Simulation summary

When BiGaO3 (space group Pcca) is calculated with HSE06 hybrid DFT, the calculated band gap E$_{g}$ is 3.08 eV.
When SrBi$_{2}$O$_{4}$ (space group C2/m) is calculated with DD-RSH-CAM with spin-orbit coupling, the calculated energy by which the lowest direct gap exceeds the band gap with the DD-RSH-CAM functional is 0.15 eV.
When ZnAlAsSe (space group R3m) is calculated with G0W0 with spin-orbit coupling, the calculated band gap E$_{g}$ is 2.66 eV.
When Al$_{5}$As$_{3}$S$_{3}$ (space group Pmm2) is calculated with r²SCAN+rVV10, the bulk elastic modulus is 54 GPa.
We ran r2SCAN meta-GGA on the (110) surface of RbAgPS3 (space group C2/m) and found that its E$_{vac}$ − E$_{VBM}$ is 5.09 eV.
We ran r2SCAN meta-GGA on Hf$_{4}$AlP (space group P4/mcc) and found that its magnetic moment per atom is 0.00 μB per atom.
When InAlSb$_{2}$ (space group P$\bar{4}$m2) is calculated with r²SCAN+rVV10, the volume per atom is 31.8 Å^3/atom.
We ran PBEsol, with HSE06's band energies on AgMg$_{2}$AlTe$_{4}$ (space group I$\bar{4}$2m) and found that its hole weighted mobility μ$_{w}$ (mobility × DOS mass^(3/2)) is 48 cm2/V·s and its μ$_{h}$ ⊥ c (tetragonal, trigonal or hexagonal) is 62 cm2/V·s.